compound; system; method; result
the third transition state in the aqueous cleavage of the Ti-O bond of Ti(OH)3-OTi(OH)3 (a cluster model of TiO2) by HF2⁻; "6 further explicit waters, etchant at 1 mol/L, a path on which the metal first binds the new group; at this point: Ti-O breaks"; ωB97M-V/SMD//B3LYP-D4; "Ti-O Wiberg bond order (bond to the leaving group) 0.05; q_IAO(central Ti) 1.44 e; IAO atomic charge on the departing O atom -0.68 e"
first intermediate in the aqueous cleavage of the Ti-O bond of Ti(OSiH3)2(OH)-OSiH3 (a cluster model of a silicate of Ti) by H2O2 (keeping its O-O bond); "3 further explicit waters, etchant at 1 mol/L, a path on which the metal first binds the new group; at this point: with the bond whole and a new group other than water on the metal"; ωB97M-V/SMD//B3LYP-D4; "Ti-O Wiberg bond order (bond to the leaving group) 0.94; q_IAO(central Ti) 1.48 e; IAO atomic charge on the departing O atom -0.87 e"
second intermediate in the aqueous cleavage of the Ti-O bond of Ti(OSiH3)2(OH)-OSiH3 (a cluster model of a silicate of Ti) by F⁻; "3 further explicit waters, etchant at 1 mol/L, a path on which the metal first binds the new group; at this point: with the bond whole and a new group other than water on the metal"; ωB97M-V/SMD//B3LYP-D4; "Ti-O Wiberg bond order (bond to the leaving group) 0.24; q_IAO(central Ti) 1.41 e; IAO atomic charge on the departing O atom -0.86 e; WBI(Ti–F, new bond) 0.64"